Simulation summary

crystal, symmetry, theory, result
GeInTe₃, "P3̄1m, no. 162", r2SCAN+rVV10 shifted to the HSE06 gap, refractive index at 589 nm (across c) 4.65; refractive index at 589 nm (along c) 3.48
AlLaNpO₆, "P3̄1c, no. 163", r2SCAN shifted to the HSE06 gap, onset of direct absorption at 1 per μm 3.78 eV; calculated onset above band gap 0.14 eV; onset of direct absorption at 10 per μm 4.64 eV; direct absorption at 589 nm 0.00 per μm; efficiency of an ideal solar cell 0.5 μm thick by direct absorption 0.3 %
C4H9FNO3P, P212121, r2SCAN+rVV10, distance to the next valence band 0.00 eV
CrGdO₆S, "P3̄1c, no. 163", r2SCAN+U, mean Bader charge (Gd) 2.30 e; mean Bader charge (Cr) 1.87 e; mean Bader charge (S) 3.35 e; mean Bader charge (O) -1.25 e
Ag₃GaMg₂, "P2/m, no. 10", r²SCAN, shear modulus 24.3 GPa; Young's modulus 65.7 GPa; Poisson ratio 0.35; density 7.00 g/cm³; hydrostatic bulk modulus 74.5 GPa; universal anisotropy index 4.8
I₆K₂Np, "R3̄, no. 148", r2SCAN+rVV10 shifted to the HSE06 gap, refractive index at 589 nm (across c) 2.14; refractive index at 589 nm (along c) 2.15
CsLu(SeO4)2, P-3, r²SCAN, elastic constant (C15) -1.1 GPa
HfTa₃V₈, "P3m1, no. 156", r²SCAN, colour CIELAB (L*) 83; colour CIELAB (a*) -1; colour CIELAB (b*) 0.00; colour CIELAB (C*) 1
MAB phase AlB₂Mo₂, -, r²SCAN, states at the Fermi level 0.37 per eV per atom
tungsten dioxydibromide, "Cc, no. 9", r2SCAN+rVV10, electron mass within layers 0.41 m_e; electron density of states mass 1.8 m_e; effective density of conduction states at 300 K 5.8e+19 per cm³; distance to the next conduction band 0.23 eV; hole mass 1.2 m_e; hole mass within layers 1.1 m_e
Zn5Ga2, Ibam, r²SCAN, permittivity at 633 nm (ε1) -41; permittivity at 633 nm (ε2) 28
La9Al3N2, P-3m1, r²SCAN, volume 28 Å³/atom
Pt₂Se₃V, "P2₁/m, no. 11", r2SCAN+rVV10, calculated band gap with spin-orbit coupling 0.00 eV
Ca₂O₆RuSn, "P2₁/c, no. 14", HSE, calculated band gap 1.9 eV
FLaO₃Si, "P6̄2c, no. 190", HSE, calculated least direct gap 7.44 eV; calculated band gap with spin-orbit coupling 7.26 eV
Br₆CuMnRb, "C2, no. 5", r2SCAN+U+rVV10, formation energy -0.9 eV/atom